Formula  Symmetry  System  Theory  Remark  ΔE_rxn per atom removed (overall reaction) [eV]
HfF4(100) surface  -  reaction Hf* + 4 F* + 3 HCOOH(g) → Hf vacancy + HfF(HCOO)3(g) + 3 HF(g) at a top Hf atom (originally bonded to 6 F), lateral cell area of 1.52 nm²  rev-vdW-DF2//r2SCAN+rVV10  r2SCAN+rVV10 missed its lab check on which materials etch  3.31
fivefold-coordinated site on the α-AlF3 (01-12) surface  -  reaction Al* + 3 F* + 3 Hhfac(g) → Al vacancy + Al(hfac)3(g) + 3 HF(g) at a top Al atom (originally bonded to 5 F), lateral cell area of 1.92 nm²  HSE06-D3(BJ)//r2SCAN+rVV10  r2SCAN+rVV10 missed its lab check on which materials etch  3.77
fluorinated wurtzite ZnO(10-10), with 11.9 F per nm²  -  reaction Zn* + 2 F* + 2 PMe3(g) → Zn vacancy + ZnF2(PMe3)2(g) at a top Zn atom (originally bonded to 4 F and 1 O), 1.34 nm² cell  r2SCAN+rVV10  not checked against measurements; the surface is metastable, as it has a lower form  0.64
fluorinated m-ZrO2(-111), F areal density 18.0 × 10¹⁴ cm⁻²  -  reaction Zr* + 4 F* + 4 HBr(g) → Zr vacancy + ZrBr4(g) + 4 HF(g) at a top Zr atom (originally bonded to already come out onto the surface, 6.4 Å from its site, and has 6 F), 1.33 nm² cell of a rebuilt version of the surface  ωB97M-V//r2SCAN+rVV10  r2SCAN+rVV10 missed its lab check on which materials etch; the surface has many rebuilt forms, and lower ones may exist; the surface is metastable, as it has a lower form  3.38
F-covered amorphous HfO2 (6.7 F atoms/nm²)  -  reaction Hf* + 4 F* + 3 HI(g) → Hf vacancy + HfFI3(g) + 3 HF(g) at a top Hf atom (originally bonded to 5 F and 1 O), lateral cell area of 1.19 nm²  HSE06-D3(BJ)//r2SCAN+rVV10  r2SCAN+rVV10 missed its lab check on which materials etch; one patch of a glass that a learned potential made; the surface is metastable, as it has a lower form  4.63
bulk InF3 crystal  R-3c  etch reaction InF3(s) + HCl(g) → InF2Cl(g) + HF(g)  HSE06-D3(BJ)//r2SCAN+rVV10  only r2SCAN+rVV10 has a lab check's verdict  2.60
ScF3(100) at its fivefold site  -  reaction Sc* + 3 F* + 2 PMe3(g) → Sc vacancy + ScF3(PMe3)2(g) at a top Sc atom (originally bonded to 5 F), lateral cell area of 1.62 nm²  ωB97M-V//r2SCAN+rVV10  not checked against measurements; the vacancy's form may be peculiar to r2SCAN+rVV10  3.34
CoCl2(10-14) surface  -  reaction Co* + 2 Cl* + 2 NH3(g) → Co vacancy + CoCl2(NH3)2(g) at a top Co atom (originally bonded to 5 Cl), lateral cell area of 1.49 nm²  RPBE//r2SCAN+rVV10  not checked against measurements; another spin state is close in energy  -0.73
bulk NiCl2 crystal  R-3m  etch reaction NiCl2(s) + DME(g) → NiCl2(DME)(g) (DME = 1,2-dimethoxyethane)  rev-vdW-DF2//r2SCAN+rVV10  only r2SCAN+rVV10 has a lab check's verdict  1.14
fluorinated bixbyite Y2O3(111) with 3.1 F/nm²  -  reaction Y* + 3 F* + 2 Al(CH3)3(g) → Y vacancy + YF(CH3)2(g) + 2 AlF(CH3)2(g) at a top Y atom (originally bonded to 3 O and 3 F), lateral cell area of 1.94 nm²  RPBE//r2SCAN+rVV10  r2SCAN+rVV10 missed its lab check on which materials etch  7.31
glassy AlOF  -  reaction Al* + 3 F* + 3 HBr(g) → Al vacancy + AlBr3(g) + 3 HF(g) at a top Al atom (originally bonded to 4 F and 2 O), 1.39 nm² cell of a rebuilt version of the surface  RPBE//r2SCAN+rVV10  r2SCAN+rVV10 missed its lab check on which materials etch; one site of one small amorphous model  3.63
β-ZrF4(-111)  -  reaction Zr* + 4 F* + 2 SiCl4(g) → Zr vacancy + ZrF2Cl2(g) + 2 SiFCl3(g) at a top Zr atom (originally bonded to 6 F), 1.80 nm² cell  r2SCAN+rVV10  this method missed its lab check on which materials etch  2.05
bulk LaCl3 crystal  P63/m  etch reaction LaCl3(s) + 2 iPrOH(g) → LaCl(OiPr)2(g) + 2 HCl(g)  rev-vdW-DF2//r2SCAN+rVV10  only r2SCAN+rVV10 has a lab check's verdict  4.01
bulk AgCl crystal  Fm-3m  etch reaction AgCl(s) + CH4(g) → Ag(CH3)(g) + HCl(g)  RPBE//r2SCAN+rVV10  only r2SCAN+rVV10 has a lab check's verdict  2.39
amorphous HfF4  -  reaction Hf* + 4 F* + 4 HI(g) → Hf vacancy + HfI4(g) + 4 HF(g) at a top Hf atom (originally bonded to 6 F), 1.39 nm² cell  r2SCAN+rVV10  this method missed its lab check on which materials etch; one site of one small amorphous model  4.30
bulk Sc2O3  Ia-3  etch reaction 1/2 Sc2O3(s) + 3 Hacac(g) → Sc(acac)3(g) + 1.5 H2O(g)  RPBE//r2SCAN+rVV10  only r2SCAN+rVV10 has a lab check's verdict  -0.45
bulk LiF crystal  Fm-3m  etch reaction LiF(s) + CO(g) → LiF(CO)(g)  HSE06-D3(BJ)//r2SCAN+rVV10  only r2SCAN+rVV10 has a lab check's verdict  2.78
SnF4(001)  -  reaction Sn* + 4 F* + SiI4(g) → Sn vacancy + SnF3I(g) + SiFI3(g) at a top Sn atom (originally bonded to 6 F), 1.65 nm² cell  RPBE//r2SCAN+rVV10  r2SCAN+rVV10 missed its lab check on which materials etch  0.25
LaF3(0001) surface  -  reaction La* + 3 F* + H2(g) → La vacancy + LaHF2(g) + HF(g) at a top La atom (originally bonded to 9 F), lateral cell area of 1.33 nm²  ωB97M-V//r2SCAN+rVV10  r2SCAN+rVV10 missed its lab check on which materials etch  8.90
bare (0001) surface of hexagonal La2O3  -  reaction La* + 3 HCl(g) + 2 PMe3(g) → La vacancy holding 3 H + LaCl3(PMe3)2(g) at a top La atom (originally bonded to 6 O), lateral cell area of 1.20 nm²  RPBE//r2SCAN+rVV10  not checked against measurements; the last uptake includes an O atom's return to its site  -3.09
δ-ZnCl2(100)  -  reaction Zn* + 2 Cl* + TMEDA(g) → Zn vacancy + ZnCl2(TMEDA)(g) (TMEDA = tetramethylethylenediamine) at a top Zn atom (originally bonded to 4 Cl), 1.82 nm² cell  r2SCAN+rVV10  not checked against measurements  0.60
ZnF2(110) surface  -  reaction Zn* + 2 F* + Zn(C2H5)2(g) → Zn vacancy + 2 ZnF(C2H5)(g) at a top Zn atom (originally bonded to 5 F), lateral cell area of 1.65 nm²  rev-vdW-DF2//r2SCAN+rVV10  r2SCAN+rVV10 missed its lab check on which materials etch  2.46
Ru(0001) with an adatom  -  reaction Ru* + CO(g) → Ru(CO)(g) at the added Ru atom (originally bonded to 3 Ru), 1.57 nm² cell  RPBE//r2SCAN+rVV10  not checked against measurements; its electronic state is in doubt  1.87
bulk Al2O3 crystal  R-3c  etch reaction 1/2 Al2O3(s) + 3 HCl(g) + 2 PMe3(g) → AlCl3(PMe3)2(g) + 1.5 H2O(g)  HSE06-D3(BJ)//r2SCAN+rVV10  only r2SCAN+rVV10 has a lab check's verdict  -1.06
β-Ga2O3(010) slab with a fluorinated surface holding 11.6 F per nm²  -  reaction Ga* + 3 F* + 2 CO(g) → Ga vacancy + GaF3(CO)2(g) at a top Ga atom (originally bonded to 3 F and 2 O), lateral cell area of 1.37 nm²  ωB97M-V//r2SCAN+rVV10  not checked against measurements; the surface is metastable, as it has a lower form  4.07
MgF2(110) surface  -  reaction Mg* + 2 F* + HI(g) → Mg vacancy + MgFI(g) + HF(g) at a top Mg atom (originally bonded to 5 F), lateral cell area of 1.58 nm²  r2SCAN+rVV10  this method missed its lab check on which materials etch  5.92
SrF2(111) surface  -  reaction Sr* + 2 F* + Al(CH3)3(g) → Sr vacancy + SrF(CH3)(g) + AlF(CH3)2(g) at a top Sr atom (originally bonded to 7 F), lateral cell area of 1.29 nm²  ωB97M-V//r2SCAN+rVV10  r2SCAN+rVV10 missed its lab check on which materials etch  7.48
bulk MgCl2 crystal  R-3m  etch reaction MgCl2(s) + 2 HBr(g) → MgBr2(g) + 2 HCl(g)  RPBE//r2SCAN+rVV10  only r2SCAN+rVV10 has a lab check's verdict  1.35
FeCl2(10-14) surface  -  reaction Fe* + 2 Cl* + 2 Hacac(g) → Fe vacancy + Fe(acac)2(g) + 2 HCl(g) at a top Fe atom (originally bonded to 5 Cl), lateral cell area of 1.50 nm²  rev-vdW-DF2//r2SCAN+rVV10  r2SCAN+rVV10 missed its lab check on which materials etch; includes a rearrangement of the surface; its electronic state is in doubt; the vacancy's form may be peculiar to r2SCAN+rVV10  1.06
GaF3(01-12) at its fivefold site  -  reaction Ga* + 3 F* + 3 SiI4(g) → Ga vacancy + GaI3(g) + 3 SiFI3(g) at a top Ga atom (originally bonded to 5 F), lateral cell area of 2.01 nm²  rev-vdW-DF2//r2SCAN+rVV10  r2SCAN+rVV10 missed its lab check on which materials etch  0.53
adsorbate-free rutile-type SnO2(110)  -  reaction Sn* + 4 Hhfac(g) → Sn vacancy holding 4 H + Sn(hfac)4(g) at a top Sn atom (originally bonded to 5 O), lateral cell area of 1.29 nm²  ωB97M-V//r2SCAN+rVV10  r2SCAN+rVV10 missed its lab check on which materials etch; sensitive to the slab's thickness  -2.00